Calculations on CsAgIn₂Cl₈ (R3̄, rhombohedral) with r2SCAN+rVV10 yield a distance to the next valence band of 0.00 eV. With r2SCAN+rVV10, we obtain for BiInCl₄ (C2/c, monoclinic) a distance to the next valence band of 0.51 eV. With r²SCAN, we obtain for Sr6CdHf(BO3)6 (R-3) a distance to the next valence band of 0.00 eV. Calculations on BaY₂S₄ (Pnma, orthorhombic) with r2SCAN+rVV10 yield a distance to the next valence band of 0.00 eV. With r2SCAN+rVV10, we obtain for C₄₄H₂₂F₄N₄ (P1̄, triclinic) a distance to the next valence band of 0.03 eV. Calculations on Tl₄ErY₃S₈ (R3̄m, rhombohedral) with r2SCAN+rVV10 yield a distance to the next valence band of 0.83 eV. With r2SCAN+rVV10, we obtain for C₈H₁₄ClGaN₆S₂ (P1̄, triclinic) a distance to the next valence band of 0.00 eV. With r²SCAN, we obtain for Ca₂YBiO₆ (R3, rhombohedral) a distance to the next valence band of 0.01 eV. With r²SCAN, we obtain for Ca₅P₄ (Cmce, orthorhombic) a distance to the next valence band of 0.30 eV. With r²SCAN, we obtain for SrPtV₂O₈ (P3̄m1, trigonal) a distance to the next valence band of 0.21 eV. Calculations on C11H13NO (P21) with r2SCAN+rVV10 yield a distance to the next valence band of 0.00 eV. Calculations on Cs₂TbDyS₄ (P3̄m1, trigonal) with r2SCAN+rVV10 yield a distance to the next valence band of 0.00 eV. With r²SCAN, we obtain for Ag₅ScF₈ (I4̄, tetragonal) a distance to the next valence band of 0.40 eV. Calculations on SrZrGe₂O₇ (C2, monoclinic) with r²SCAN yield a distance to the next valence band of 0.16 eV. Calculations on C12H5Cl2N5O7 (P-1) with r2SCAN+rVV10 yield a distance to the next valence band of 0.06 eV. With r2SCAN+rVV10, we obtain for C8H12Cl2N2O2 (P-1) a distance to the next valence band of 0.17 eV. Calculations on Rb₂C₆O₄Br₂·2H₂O (P2₁/c, monoclinic) with r2SCAN+rVV10 yield a distance to the next valence band of 0.00 eV. With r2SCAN+rVV10, we obtain for C₁₅H₁₃NO₂ (P1̄, triclinic) a distance to the next valence band of 0.16 eV. Calculations on Li₂HgSnSe₄ (I4̄2m, tetragonal) with r2SCAN+rVV10 yield a distance to the next valence band of 0.00 eV. With r2SCAN+rVV10, we obtain for SbF₅ (antimony(V) fluoride) (C2/c, monoclinic) a distance to the next valence band of 0.00 eV. With r2SCAN+rVV10, we obtain for SrAgTeI (R3̄m, rhombohedral) a distance to the next valence band of 0.00 eV. Calculations on KNa2AlH6 (R3) with r²SCAN yield a distance to the next valence band of 0.00 eV. Calculations on ZnO (zinc(II) oxide) (R3m, rhombohedral) with r²SCAN yield a distance to the next valence band of 0.00 eV. With r²SCAN, we obtain for SrPr2Sc2O7 (I4/mmm) a distance to the next valence band of 0.00 eV.